Computed values

[HSE06 on r2SCAN+rVV10 geometries] B-Y co-doped h-BN-like AlN (16.7% B, 16.7% Y of cation sites), constrained to be planar, zero stress, one Al32B8Y8N48 special quasirandom structure (SQS) (remark: not checked against measurements): energy difference from the wurtzite phase, E − E_wurtzite = 264.3 meV per formula unit
[PBEsol] zincblende Al0.75Sc0.25N with 2.08% In cation substitution, zero stress, one Al35Sc12InN48 special quasirandom structure (SQS) (remark: not checked against measurements): energy difference from the wurtzite phase, E − E_wurtzite = 92.0 meV per formula unit
[LDA] rock-salt Al0.75Sc0.25N doped with 12.5 at.% Lu (cation basis), zero stress, one Al30Sc12Lu6N48 special quasirandom structure (SQS) (remark: the same calculation in r2SCAN+rVV10 missed its lab check): energy difference from the wurtzite phase, E − E_wurtzite = 49.7 meV per formula unit
[HSE06 on r2SCAN+rVV10 geometries] layered hexagonal (held flat) AlN with Er on 16.7% of the cation sites, stress-free, one quasi-random Al40Er8N48 cell (remark: not checked against measurements): energy difference from the wurtzite phase, E − E_wurtzite = 229.2 meV per formula unit
[r2SCAN+rVV10] cubic (B1) Al0.67Sc0.33N with 6.25% Ca on the cation sublattice and 2.08% compensating vacancies on the N sublattice, zero stress, one Al29Sc16Ca3N47 special quasirandom structure (SQS) (remark: this method missed its lab check): energy difference from the wurtzite phase, E − E_wurtzite = 97.4 meV per formula unit
[HSE06 on r2SCAN+rVV10 geometries] rock-salt Al0.67Sc0.33N doped with 4.17 at.% Gd (cation basis), zero stress, one Al30Sc16Gd2N48 special quasirandom structure (SQS) (remark: the same calculation in r2SCAN+rVV10 missed its lab check): energy difference from the wurtzite phase, E − E_wurtzite = 165.0 meV per formula unit
[LDA] layered hexagonal phase of GaN with a scandium cation fraction of 33.3%, constrained to stay flat, zero stress, one Ga32Sc16N48 special quasirandom structure (SQS) (remark: not checked against measurements): energy difference from the wurtzite phase, E − E_wurtzite = 180.8 meV per formula unit
[r2SCAN+rVV10] Mg-Zr co-doped h-BN-like GaN (16.7% Mg, 16.7% Zr of cation sites), constrained to be planar, zero stress, one Ga32Mg8Zr8N48 special quasirandom structure (SQS) (remark: not checked against measurements): energy difference from the wurtzite phase, E − E_wurtzite = 229.4 meV per formula unit